Simulation summary

At the DFT-HSE06 level, a P vacancy near the interface of HfO2 on In-terminated InP(001) (8.0 Å into the InP from interface 1, the upper cation-terminated (001) face of InP against HfO2, at a site bonded to 4 In) (remark: one site in one model; shallow levels aren't counted) shows a thermodynamically stable charge state for EF at the InP valence band maximum of 3 e and a thermodynamically stable charge state at EF = E_CBM in InP of -1 e.